1. TcNaH2Cl8 [C2/m]: r²SCAN+rVV10 electrons per atom (filled shells, Tc 4d) 5.0, band centre from the Fermi level (filled shells, Tc 4d) -3.40 eV, electrons per atom (filled shells, H 1s) 0.4, band centre from the Fermi level (filled shells, H 1s) -5.50 eV, electrons per atom (filled shells, Cl 3p) 5.3, band centre from the Fermi level (filled shells, Cl 3p) -2.16 eV
2. SnCoMg [P4/nmm]: r2SCAN meta-GGA electrons per atom (filled shells, Co 3d) 8.1, band centre from the Fermi level (filled shells, Co 3d) -1.77 eV, electrons per atom (filled shells, Sn 5s) 1.6, band centre from the Fermi level (filled shells, Sn 5s) -7.79 eV, electrons per atom (filled shells, Sn 5p) 3.5, band centre from the Fermi level (filled shells, Sn 5p) -2.97 eV
3. BiSn3 [Immm]: r²SCAN+rVV10 electrons per atom (filled shells, Sn 5s) 1.6, band centre from the Fermi level (filled shells, Sn 5s) -6.87 eV, electrons per atom (filled shells, Sn 5p) 2.4, band centre from the Fermi level (filled shells, Sn 5p) -3.19 eV, electrons per atom (filled shells, Bi 6s) 1.8, band centre from the Fermi level (filled shells, Bi 6s) -10.95 eV
4. RhAg2F6 [P42/mnm]: r2SCAN meta-GGA electrons per atom (filled shells, Ag 4d) 9.8, band centre from the Fermi level (filled shells, Ag 4d) -1.43 eV, electrons per atom (filled shells, Rh 4d) 6.8, band centre from the Fermi level (filled shells, Rh 4d) -2.80 eV, electrons per atom (filled shells, F 2p) 5.6, band centre from the Fermi level (filled shells, F 2p) -4.52 eV
5. CuAg2Sb [P4/mmm]: r2SCAN meta-GGA electrons per atom (filled shells, Sb 5p) 3.9, band centre from the Fermi level (filled shells, Sb 5p) -3.73 eV
6. PtCs2 [P63/mmc]: r2SCAN meta-GGA electrons per atom (filled shells, Cs 5p) 5.9, band centre from the valence band top (filled shells, Cs 5p) -9.01 eV, electrons per atom (filled shells, Pt 5d) 9.7, band centre from the valence band top (filled shells, Pt 5d) -0.22 eV
7. YbK6Br8 [Fm-3m]: r²SCAN+rVV10 electrons per atom (filled shells, Br 4p) 5.7, band centre from the valence band top (filled shells, Br 4p) -5.14 eV
8. AmK2Cl6 [P21/c]: r²SCAN+rVV10 electrons per atom (filled shells, K 3p) 6.0, band centre from the valence band top (filled shells, K 3p) -11.69 eV, electrons per atom (filled shells, Am 6d) 2.2, electrons per atom (filled shells, Am 5f) 6.0, band centre from the valence band top (filled shells, Am 5f) -1.29 eV, electrons per atom (filled shells, Cl 3p) 5.4